Computed values

formula  space group  method  volume [Å³ per atom]
TiV  Cmmm  GGA-PBE  15.2